Simulation summary

Compound; System; Theory; Remark; Result
α-cristobalite SiO2(101) with 4.9 NH2 per nm²; band of the antisymmetric N-H stretch of weakly hydrogen-bonded NH2 bonded to Si (8 modes per cell), 1.6 nm² cell; r2SCAN+rVV10; "not checked against measurements; one of several forms of this termination"; infrared intensity per cell for polarization perpendicular to the surface 40 km/mol
otherwise H-passivated Si(001)-(2×1) surface; band of the twist of SiH2 bonded to Cl and Si (one mode per cell) at the reacting site after the step SiH2Cl2(g) → SiH2Cl* + Cl* (at the two atoms of one dimer (bare Si and bare Si)), A_cell = 2.4 nm²; GGA-PBEsol; "not checked against measurements; the product may have lower forms; rough, from few k-points"; infrared band strength per cell, summed over the two in-plane axes 18 km/mol
β-Si3N4(0001) (NH2: 6.0 nm⁻², NH: 6.0 nm⁻²); band of the antisymmetric N-H stretch of weakly hydrogen-bonded NH2 bonded to Si (one mode per cell) at the reacting site after the step N-H* + SiMe3Cl → N-SiMe3* + HCl, A_cell = 1.5 nm²; rev-vdW-DF2; "not checked against measurements; the product may have lower forms"; infrared intensity per cell for polarization perpendicular to the surface 13 km/mol